Computed values

* rhombohedral ordered Zn$_{0.5}$Cd$_{0.5}$Ga$_{0.5}$Al$_{1.5}$O$_4$ (R3m), neutral v$_{O}$ center (next to 3 Al and 1 Zn), periodic cell with 28 atoms: PBEsol average outward relaxation of the first-neighbor shell around the defect -0.060 Å, largest displacement of a host atom 0.345 Å
* rhombohedral CdSiCTe(11$\bar{2}$0) slab (R3m), t$_{film}$ = 3.9 Å: PBEsol valence band maximum below the vacuum level 5.4 eV
* monoclinic MgGa$_2$SnN$_4$ (Pm): PBEsol (remark: doubtful) ⟨ε$_∞$⟩ 6.499
* tetragonal RuO$_2$ (P4$_2$/mnm), F$_{O}$ center, 1-in-16 replacement: r2SCAN (remark: doubtful: the average over energy may be far from the value at the Fermi level itself, and can even change the other way) average DOS within approximately ±0.4 eV of the Fermi level 0.551 states/eV per atom
* ThCd$_3$, (0001) slab, thickness ≈ 10 Å, Hg substituted for the outermost Cd: PBEsol average nearest-neighbor distance 3.020 Å, height difference Δz between the highest and lowest atoms 7.403 Å, distance from a substituted site to the nearest host atom in the film 3.100 Å
* trigonal ordered Si$_{0.5}$Ge$_{0.5}$ (P3m1): PBE a-axis lattice constant 3.969 Å, lattice parameter c 9.722 Å, density 3.784 g/cc, average nearest-neighbor distance 2.411 Å, d$_{min}$ (non-H atoms only) 2.371 Å
* W2Se3Te (P-3m1), neutral Te vacancy, 36-atom cell: rev-vdW-DF2 average outward relaxation of the first-neighbor shell around the defect -0.136 Å, largest displacement of a host atom 0.163 Å
* tetragonal ordered RuGa$_{0.5}$Al$_{0.5}$(110) slab (P4/mmm), t$_{film}$ = 8.4 Å: PBE average DOS within approximately ±0.2 eV of the Fermi level 0.968 states/eV per atom
* rhombohedral ordered YSc$_{0.5}$Al$_{0.5}$N$_2$(11$\bar{2}$0) slab (R$\bar{3}$m), t$_{film}$ = 4.9 Å: PBE E$_{vac}$ − E$_{CBM}$ 2.8 eV
* tetragonal ordered Sn$_{0.1}$Si$_{0.4}$Ge$_{0.5}$ (I$\bar{4}$m2): r2SCAN a-axis lattice constant 3.998 Å, lattice parameter c 28.34 Å
* hexagonal WO$_3$(11$\bar{2}$0) slab (P6/mmm), t$_{film}$ = 12.3 Å: BLYP work function Φ 5.9 eV; vs experimental value: WO3 (P21/c): work function = 5.7 eV
* InBNP (P3m1): r2SCAN (remark: doubtful: so small a gap may close between the k-points) calculated E$_g$ 0.1 eV
* fcc Ni(001) slab, t$_{film}$ = 5.2 Å: PBE total magnetic moment per atom 0.7 μB/atom
* monoclinic ordered Cd$_{0.6}$Hg$_{0.2}$Mg$_{0.1}$Zn$_{0.1}$Te (Pm): PBE0@PBE calculated E$_g$ 1.6 eV
* zinc-blende InP(110) slab, t$_{film}$ = 10.4 Å: PBE calculated minimum direct energy gap 1.188 eV; vs experimental value: bulk InP (zincblende, F-43m): band gap = 1.34 eV (300 K, direct)
* CoNiSi4 (P4/mmm), neutral Si vacancy, 24-atom cell, from the pure elements: PBEsol formation energy E$_f$ 2.4 eV